Simulation summary

Q: What does RPBE-D3//r2SCAN+rVV10 give for H₂O adsorbed on fluorinated wurtzite ZnO(0001), with 5.6 bridging F per nm² (non-dissociative adsorption, θ = 0.92 nm⁻²) (remark: not checked against measurements; the slab has an unscreened polarization field; a bond of the surface opens)?
A: The energy of adsorption, negative when adsorption is favorable is -0.95 eV.

Q: What does r2SCAN with a full core hole give for an O atom (of a hydroxyl; neighbours Ga at 1.89 Å (which has 4 O), Zn at 2.06 Å (4 O); H at 0.965 Å; 0.97 Å from the defect) at interstitial H (charge +1; as a hydroxyl; nearest metals Ga at 2.4 Å, Zn at 2.6 Å, Zn at 2.7 Å, Zn at 2.8 Å and Ga at 3.2 Å) in amorphous In-Ga-Zn-O (In:Ga:Zn = 1:3:6) (1 eV smearing, energy calibration from the experimental ZnO peak position) (remark: such values missed their lab check; a learned potential made the glass)?
A: The onset energy of the oxygen K-edge NEXAFS spectrum at the 0.25 Mb level is 533.11 eV, the O K-edge XAS centroid (528–548 eV) is 539.36 eV, the E_peak (O K-edge XAS, peak 1 of 4) is 535.3 eV, the energy of the 2nd of 4 maxima in the oxygen K-edge X-ray absorption spectrum is 538.3 eV, the O K-edge XANES peak position (peak 3 of 4) is 542.1 eV and the O K-edge XAS peak position (4th of 4 peaks) is 546.2 eV.

Task: estimate the r²SCAN result for an O atom (bonded to 3 In; 3.27 Å from the defect) at an O vacancy holding two H (charge 0; as two H on metals; the missing O was bonded to 2 In and 1 Zn; nearest metals In at 2.1 Å, In at 2.5 Å, Zn at 2.5 Å, Zn at 2.6 Å and Zn at 3.7 Å) in low-density a-InGaZnO₄ (ρ = 4.75 g/cm³) (remark: such values missed their lab check; a learned potential made the glass).
Answer: ¹⁷O C_Q 5.31 MHz and ηQ 0.28

Q: What does PBE0-D3(BJ)//ωB97X-D3(BJ) give for the gas-phase dissociative electron attachment e⁻ + MoO2Cl(NMe2) → MoO2Cl⁻ + NMe2 (remark: not checked against measurements; a ground state's spin is unsure)?
A: The thermochemical threshold at 0 K is 1.13 eV.

Q: What does HSE06 give for an Al atom (bonded to 4 O at 1.77 to 1.89 Å; 1.5 Å into the amorphous Al2O3 from the interface at the C face (000-1) of 4H-SiC) in a stack of Al₂O₃ film on (0001)-oriented 4H-SiC (remark: one small model of the interface)?
A: The IAO atomic charge of aluminum in the electronic ground state is 1.36 e.

Task: estimate the HSE06 at r2SCAN's lattice result for a Ti–C defect pair (Ti_Hf–C_O) in m-hafnia (charge +4, at a 3-fold site of O, C1 symmetry, local vibrational mode: the highest of 3, mainly a stretch of O-C) (remark: its lab check passed, but had no case like this).
Answer: harmonic vibrational wavenumber 1407 cm⁻¹

Task: estimate the optB88-vdW//r2SCAN+rVV10 result for the reaction O-[C4H12NSi]* + Ru(dmpd)2 → O-Ru(dmpd)* + [C4H12NSi]dmpd (Ru(dmpd)2 = bis(2,4-dimethylpentadienyl)ruthenium) at a full inhibitor layer of bis(dimethylamino)dimethylsilane (bound by SiMe2(NMe2)2 + H* → SiC4H12N* + C2H7N; 0.7 per nm²) on methylated amorphous SiO2 (a model of SiOCH), with 2.8 Si-CH3 and 1.4 OH per nm² (1.45 nm² cell) (remark: not checked against measurements; from a constrained structure, not a true saddle; one patch of a glass that a learned potential made; the slab may have a lower form).
Answer: ETS relative to the separated reactants 3.69 eV and reaction barrier from the adsorbed state 4.68 eV

Q: What does detailed balance with unit sticking on RPBE//rev-vdW-DF2 give for WOI₃(ads) on W(110) (remark: the same calculation in rev-vdW-DF2 missed its lab check on binding energies; some starts fell apart, so it may be short-lived)?
A: The log₁₀ of the desorption rate coefficient in s⁻¹ at 200 °C is -22.0, the log₁₀ of the desorption rate coefficient in s⁻¹ at 300 °C is -14.8 and the log₁₀ of the desorption rate coefficient in s⁻¹ at 400 °C is -9.8.

Task: estimate the PBEsol on HSE06 geometries result for a B atom occupying a C lattice site in 4H-silicon carbide (4H polytype, charge +1, spin 1, on the quasi-cubic site of C, about Cs symmetry, nucleus: C with 4 Si at 1.88 to 1.90 Å, 3.09 Å from the atom with the most spin, mean of 4 alike) (remark: the ground state is unsure).
Answer: isotropic HFCC for ¹³C 3.22 MHz, ¹³C anisotropic hyperfine parameter b (A∥ = a + 2b) 2.71 MHz and spin density integrated over the atom's Voronoi cell 0.066 electrons

Q: What does r²SCAN give for slip by 1/2[1-10] on (001) in titanium disilicide (TiSi₂) in #70 (spacing of the two atomic layers either side of the cut: 2.13 Å, lattice constants in the order b < a < c)?
A: The slip vector magnitude is 4.758 angstrom.

Task: estimate the HSE06 on r2SCAN geometries result for an In atom (bonded to 5 O; to 6 O without the defect; 2.48 Å from the defect) at an O vacancy holding one H (charge +1; as H on metal; the missing O was bonded to 2 In and 2 Zn; nearest metals Zn at 1.8 Å, In at 2.1 Å, In at 2.5 Å, Zn at 2.6 Å and In at 3.1 Å) in amorphous In-Ga-Zn-O (In:Ga:Zn = 3:1:2) (remark: such values missed their lab check, which had only other elements; a learned potential made the glass; the sign means little, as η is near 1).
Answer: quadrupole coupling constant C_Q of ¹¹⁵In -227 MHz

Q: What does r2SCAN-D4//ωB97X-D3(BJ) give for the reaction GeF₃I(g) + e⁻ → GeF₂I(g) + F⁻(g) (remark: not checked against measurements)?
A: The thermochemical threshold at 0 K is 1.71 eV.

Task: estimate the LAK ΔSCF on r2SCAN geometries result for an O atom (neighbours Zn at 2.05 Å (which has 4 O), In at 2.15 Å (6 O), In at 2.17 Å (6 O), In at 2.20 Å (3 O); 3.39 Å from the defect) at an O vacancy (charge 0; the missing O was bonded to 1 In and 2 Ga; nearest metals In at 1.5 Å, Ga at 1.7 Å, Ga at 2.8 Å, Zn at 3.2 Å and Zn at 3.3 Å) in amorphous In-Ga-Zn-O (In:Ga:Zn = 2:1:1) (remark: not checked against measurements; a learned potential made the glass).
Answer: O 1s binding energy relative to the average for oxygen in the defect-free film -0.20 eV

Task: estimate the rev-vdW-DF2//r2SCAN+rVV10 result for the reaction HF(g) → HF(surface, split or whole) on initially clean MgO(100) with 2.8 adsorbed HF molecules per nm² (1.41 nm² slab cell) (remark: not checked against measurements; a rebuilt layer, which a real surface needn't reach).
Answer: integral reaction energy at this coverage, averaged from zero coverage -1.40 eV and average reaction energy from 0.7 per nm² to this coverage -1.54 eV

Q: What does ωB97M-V//ωB97X-D3(BJ) give for the gas-phase dissociation Se(SiMe3)Cl⁺ → SeCl + SiMe3⁺ (remark: not checked against measurements)?
A: The 0 K dissociation energy is 1.13 eV.

Q: What does PBEsol give for monoclinic HfO₂ (P21/c) alloyed with Si at 6.25% of the metal sites (εxx = εyy = -2% referred to the polar phase's (111) plane, this phase's own lowest-energy orientation, one SQS realization, Hf₃₀Si₂O₆₄) (remark: not checked against measurements; the monoclinic phase is strongly distorted)?
A: The tr(ε^S)/3 (static, relative) is 21.4, the static permittivity normal to the film at fixed strain, with its long axis at about 55° to the film's normal, its twofold axis at about 55° to the film's normal and the normal within its acute angle is 19.8, the orientationally averaged ε∞ is 4.87, the minimum principal static dielectric constant (clamped, constant strain) is 15.5, the intermediate principal static dielectric constant (strain-clamped) is 21.0 and the highest principal component of the static clamped-strain permittivity is 27.7.

Task: estimate the CCSD(T)//ωB97X-D3(BJ) result for the ZnCl₂ + H₂O dissociation channel of the isolated ZnCl₂(OH₂) molecule (remark: not checked against measurements).
Answer: energy required to break the bond at T = 0 K 0.58 eV

Task: estimate the HSE06 (relaxed in HSE06) + transition-state theory with r2SCAN prefactors result for O-site vacancy in 1:2 In:Zn amorphous oxide (cation atomic ratio) (site average) (remark: a learned potential made the glass; not checked against measurements).
Answer: common logarithm of the vacancy jump frequency in s⁻¹ over the lowest barrier, charge state +2, at 100 °C 6.8, common logarithm of the vacancy jump frequency in s⁻¹ over the lowest barrier, charge state +2, at 250 °C 8.6 and common logarithm of the vacancy jump frequency in s⁻¹ over the lowest barrier, charge state +2, at 400 °C 9.6

Task: estimate the r²SCAN result for an In atom (bonded to 5 O; 3.22 Å from the defect) at interstitial H (charge -1; as a hydroxyl; nearest metals In at 2.6 Å, In at 2.7 Å, In at 3.0 Å, In at 3.1 Å and In at 3.2 Å) in am-In₂O₃ (remark: not checked against measurements; a learned potential made the glass; it may ionize in a larger cell; metals trap two of the electrons, and in HSE06 such forms are almost never as stable as charge +1; includes a lasting rearrangement of the glass; without the cell's charged background, about 0.2 eV higher per unit of positive charge; with the core hole its sign may differ).
Answer: initial-state ΔBE(In 1s) vs. the In mean in the defect-free film -0.28 eV and initial-state indium 1s core-electron binding energy minus that of the same atom without the defect -0.34 eV

Task: estimate the LAK result for Mg in place of Hf in a stack of (001) monoclinic HfO₂ between (001) Ti₃AlC electrodes (2.9 Å off the electrode's outermost plane at interface 1, site: 6 O, 7.5×10¹³ per cm²) (remark: one site in one model).
Answer: electrons donated by the defect to the electrode (Bader) -0.34 and Bader charge of the Mg atom 1.76 e

Task: estimate the rev-vdW-DF2 result for the reaction Ni(Me-amd)2(g) + 2 SiH4(g) → NiSi2(s) + 2 CH3NC(CH3)NCH2(g) + 5 H2(g) (Me-amd: N,N'-dimethylacetamidinate) (remark: this method missed its lab check, putting depositions too far uphill).
Answer: electronic reaction energy ΔEr 0.40 eV, ΔrG at 200 °C, pi = 1 bar for every gas -2.35 eV, ΔrG at 300 °C, pi = 1 bar for every gas -2.83 eV and ΔrG at 400 °C, pi = 1 bar for every gas -3.33 eV

Task: estimate the rev-vdW-DF2 result for SiH(CH₃)₃* dissociation into SiH(CH₃)₂* and CH₃* on Ru(0001) (remark: this method missed its lab check; it probably has a faster way to split).
Answer: ETS − EIS, with the adsorbed reactant as initial state 0.74 eV and apparent activation energy relative to the gas-phase reactant 0.31 eV

Task: estimate the PBEsol ΔSCF on r2SCAN+rVV10 geometries result for an F atom (bonded to Hf; accepting an H bond from N; one of 2 alike) of intact adsorbed HfF4 on β-Si₃N₄(0001) surface with 6.0 NH₂ and 6.0 NH groups per nm² (coverage 0.67 × 10¹⁴ cm⁻²) (remark: its lab check passed, but had no case like this).
Answer: binding energy Eb of the fluorine 1s level with respect to the vacuum level of the surface without adsorbates (calibrated to one measured line) 688.80 eV

Q: What does RPBE+D4 give for interstitial C at the coincidence interface of B20 CoSi(001) with two sheets of graphene (one solute per 0.77 nm² of interface, 4:15 surface-cell match, rotation angle 15°, graphene under 0.8% and -3% in-plane strain) (remark: the same calculation in r2SCAN missed its lab check; an idealized interface, with no sites tried inside the graphene; the interface was relaxed in a higher electronic state; the host has moments that may be an artifact)?
A: The solute-induced change in the work of separation per solute atom in the Rice-Wang model, solute on the CoSi side after fracture (negative = embrittling) is -0.17 eV.

Q: What does transition-state theory on optB88-vdW//r2SCAN+rVV10 (no better than guessing on published processes) give for the initial uptake of dicarbonyl(methylcyclopentadienyl)(nitrosyl)molybdenum with no inhibitor on Si(100)-(2×1), with one H on each dimer atom versus amorphous SiO2 with 4.1 OH per nm² (precursor at 10 Pa) (remark: r2SCAN+rVV10 missed its lab check on sticking probabilities; first steps on ideal surfaces, not a film's selectivity; one patch of a glass that a learned potential made; the limits are for a further step that takes 1 s or no time; the slab has a lower form; this approach missed its lab check on selectivity)?
A: The lower limit of the log10 uptake rate ratio (H-terminated Si/SiO₂) at 150 °C is -15.4 and the upper bound on log10 of the ratio of the uptake rate on H-terminated Si to that on SiO₂ at 150 °C is -4.3.

Q: What does r2SCAN-D4/SMD//B3LYP-D4 give for the cleavage of the Si–C bond in Si(OH)₃-CH₂SiH₃ (model cluster for SiC or SiCO) by aqueous OH⁻ (1 M etchant, 6 more waters treated explicitly, associative channel) (remark: this method missed its lab check; the change with temperature is unreliable; B3LYP-D4 and ωB97M-V disagree, so the saddle may be misplaced)?
A: The log₁₀(k_TST/s⁻¹) per bond (80 °C, [etchant] = 1 M) is -4.1.

Task: estimate the ωB97X-D3(BJ) result for gaseous TaClBr3⁻ (triplet, anion of: tribromochlorotantalum).
Answer: zero-point vibrational energy 0.081 eV, lowest harmonic vibrational frequency 27 cm⁻¹ and maximum harmonic vibrational wavenumber 344 cm⁻¹

Task: estimate the HSE06 on r2SCAN geometries result for a Ga atom (bonded to 4 O; 3.04 Å from the defect) at an O vacancy holding two H (charge 0; as two H on metals; the missing O was bonded to 2 In and 1 Ga; nearest metals Ga at 1.9 Å, In at 2.1 Å, In at 2.2 Å, Ga at 3.6 Å and In at 3.7 Å) in amorphous In-Ga-O with In:Ga = 1:1 (remark: such values missed their lab check; a learned potential made the glass; the sign means little, as η is near 1).
Answer: nuclear quadrupole coupling constant C_Q of ⁷¹Ga -18.5 MHz

Q: What does rev-vdW-DF2 give for splitting of chemisorbed TaF₅ into adsorbed TaF₄ and a fluorine adatom on Si-terminated TaSi₂(101̄2) (remark: the barrier may be too low, as DFT didn't follow the whole path)?
A: The tantalum-fluorine distance in the activated complex (bond being broken) is 2.72 angstrom, the magnitude of the imaginary vibrational wavenumber at the saddle point, slab kept rigid is 66 cm⁻¹, the q_ads(TS), net Bader charge is -1.17 e and the ΔZPE‡ (forward) is 0.00 eV.

Q: What does r2SCAN + transition-state theory with a kT/h prefactor give for a C dangling bond (backed by three Si) near the interface of SiO2 on the polar faces of 4H-SiC (0.8 Å into the 4H-SiC from interface 2, the C face, (000-1), of 4H-SiC against SiO2, total charge 0, reaction: C• + H2O → C-OH + H) (remark: one path at one site in one model; the released atom ends up bonded, not free; an end point may not be fully relaxed; not checked against measurements)?
A: The log10(k_reverse [s⁻¹]) at 125 °C, incl. ZPE is 5.0 and the log10(k_reverse [s⁻¹]) at 400 °C, incl. ZPE is 8.5.

Q: What does PBEsol on r2SCAN+rVV10 geometries give for a shorted capacitor of polar (Pca21) Hf0.5Zr0.5O2 (001) between W(110) electrodes (8 cation planes thick, ordered alloy, bcc W strained to fit the film, abrupt single-domain model, polarization counted from cubic fluorite, with La in place of all the outermost cations and 1/2 O removed for each outermost cation at its top interface, at the bottom electrode) (remark: the same calculation in r2SCAN+rVV10 missed its lab check; includes any change in the interface's bonding)?
A: The n-type Schottky barrier for P away from the electrode relative to P toward it is -0.39 eV.

Q: What does DD-PBE0 on r2SCAN geometries give for borosilicate glass with 4 B per 15 Si and one extra In atom (+1 charge state, Fermi level at the middle of the gap, averaged over supercells using the most stable site in each) (remark: not checked against measurements; the glass is a bond-switching model)?
A: The solution energy relative to a free indium atom is -2.29 eV.